crystal; space group; functional; ΔH_f [eV per atom]
Sn2SiGe3; P3m1; PBEsol; 0.08